HfAgYS4 (space group No. 74) was studied in DFT-PBEsol (remark: without LO-TO splitting), where its highest zone-center phonon equals 351 cm-1.
Within DFT-HSE06, AgCu3Cl4 (space group No. 121) (+1.6% (001) biaxial strain, out-of-plane dimension fixed) is found to have a calculated band gap of 2.16 eV.
Within DFT-PBEsol, BiIn6Ca3Sb2 (space group No. 12) is found to have a density of states within about 0.4 eV of the Fermi level of 0.415 states/eV per atom.
Within PET-MAD-S 1.6 (machine-learned potential), CdPbSe2 (space group No. 166) is found to have a lowest optical phonon at the zone centre (negative if imaginary) of 55.77 cm⁻¹.
Within LAK, Sn2CdAs2 (space group No. 166) (shear strain of +1.5% between the [11-20] and [1-100] directions) is found to have a density of states within about 0.2 eV of the Fermi level of 0.262 states/eV per atom.
Within GFN1-xTB (tight binding), GaIn5P5As (space group No. 156) (under biaxial strain of -2% in the (11-20) plane) is found to have a lowest optical phonon at the zone centre (negative if imaginary) of 19.90 cm⁻¹.
Within DFT-PBEsol, Si2CSn (space group No. 42) (+3% (010) biaxial strain, out-of-plane dimension fixed) (remark: without LO-TO splitting) is found to have a highest zone-center phonon of 653 cm-1.
Within DFT-PBEsol, Zn2Rh3Mo (space group No. 123) is found to have an elastic constant C33 of 257.9 GPa, an elastic constant C44 of 144.1 GPa, a Drude plasma energy (mean over directions) of 5.902 eV, a Drude plasma energy (in the basal plane) of 6.432 eV, a Drude plasma energy (along c) of 4.665 eV and a resistivity times mean free path, ρλ (mean over directions) of 8.168 10⁻¹⁶ Ω m².
Within DFT-r2SCAN, CaNa2KH5 (space group No. 71) is found to have an electron effective mass of 0.66 m_e.
AuTi4AsC2 (space group No. 187) was studied in DFT-r2SCAN, where its resistivity from phonons at 300 K (in the basal plane) equals 54.84 μΩ cm, its resistivity from phonons at 300 K (along c) equals 87.51 μΩ cm, its electron-phonon coupling constant λ equals 0.911 and its electrons' mean free path at 300 K equals 2.888 nm.
CdLiAgO2 (space group No. 12) (lattice parameters set to NaLiCdO2 values) was studied in vdW-DF-C09 (remark: doubtful: the gap is so narrow that the bands may be crossed or inverted), where its calculated band gap equals 0.11 eV.
B3N2As (space group No. 119) was studied in GFN1-xTB (tight binding), where its calculated band gap equals 3.18 eV.